DFT results

* SmMgTl [#189]: DFT-r2SCAN (remark: metallic, and in good metals electrons carry most of the heat) bulk over shear modulus 1.38, longitudinal sound speed 3.77 km/s, transverse sound speed 2.29 km/s, mean sound speed 2.53 km/s, Debye temperature 253 K, minimum lattice thermal conductivity 0.53 W/(m K)
* V2RhIr [#38]: DFT-r2SCAN (remark: metallic, and in good metals electrons carry most of the heat) bulk over shear modulus 2.18, longitudinal sound speed 5.77 km/s, transverse sound speed 3.08 km/s, mean sound speed 3.44 km/s, Debye temperature 430 K, minimum lattice thermal conductivity 1.2 W/(m K)